Compound; Space group; Theory; Calculated minimum direct band gap [eV]
LiGeH3O3; Pna21; AM05; 3.957